Calculated properties

Sr2HfGeO6 in Fm-3m, No. 225; revPBE; formation energy -2.65 eV/atom
ordered Sc0.5Al0.5N in C2/m, No. 12, +1.6% (010) biaxial strain; PBEsol; longest distance from N to its first shell of neighbours 2.286 Å; strain normal to the (010) plane -0.623 %